Calculated properties

diamond (C), magnesium on a lattice site complexed with nitrogen on a lattice site, charge 0, spin 1/2, about Cs symmetry, nucleus: C with 3 C at 1.48 to 1.49 Å and 1 Mg at 1.87 Å, with the most spin by DD-PBE0 on HSE06 geometries -> A$_{iso}$(¹³C) 60.7 MHz, dipolar ¹³C hyperfine coupling constant T (A∥ = a$_{iso}$ + 2T) 55.8 MHz, atomic spin population (Voronoi partitioning) 0.447 electrons
4H-CSi, substitutional beryllium on the silicon site complexed with a hydrogen interstitial defect, 4H polytype, charge 0, spin 1/2, on the quasi-cubic site of Si, about C1 symmetry, nucleus: C with 3 Si at 1.86 to 1.87 Å and 1 Be at 1.93 Å, with the most spin by DD-PBE0 on HSE06 geometries -> A$_{iso}$(¹³C) 22.0 MHz, dipolar ¹³C hyperfine coupling constant T (A∥ = a$_{iso}$ + 2T) 24.1 MHz, atomic spin population (Voronoi partitioning) 0.239 electrons